antiperovskite tetracobalt nitride, spin-restricted / DFT-LDA (remark: doubtful: it includes the strain energy of another functional's geometry) / E − E(FM start) 143.0 meV per Co atom
In3P2As (I-4m2, no. 119) / r2SCAN+D4 / V/N 26 A^3/atom